First-principles data

NbCoPb (F-43m, #216); PBEsol (remark: without LO-TO splitting); top zone-centre optical mode: 243 cm-1
Ca$_2$Pd$_3$In (R-3m, #166); MS-B86bl; formation enthalpy: -0.70 eV per atom
zincblende BN, +2.4% uniaxial strain along [001], other dimensions held; HSE06+BSE; n$_{BSE}$(589 nm): 2.263 [experiment: unstrained BN (cubic, F-43m): refractive index = 2.12]
stannite Cu$_2$CdGeTe$_4$; ωB97X; computed smallest direct gap: 4.695 eV
WTiGe$_2$ (P-6m2, #187); HSE06; electronic density of states near the Fermi level (within about 0.2 eV): 0.369 states/eV per atom; mean Fermi speed: 5.114 10⁵ m/s
ordered In$_{0.5}$Al$_{0.5}$P (Pmm2, #25); r2SCAN; length of lattice vector a: 4.014 angstrom; b: 4.014 angstrom; c-axis length: 17.08 angstrom; mass density: 3.689 g/cc; mean NN distance: 2.436 angstrom
Ti2Au3 (C2/m); EAM (force field); bulk modulus B: 130 GPa
TaNbPd4 (C2/m); HSE06; electronic density of states near the Fermi level (within about 0.4 eV): 0.485 states/eV per atom; highest Gamma-point phonon wavenumber of the calculated cell: 211.0 cm-1; alloy formation enthalpy from the Immm parent compounds TaPd$_2$ and NbPd$_2$: 1.251 meV per atom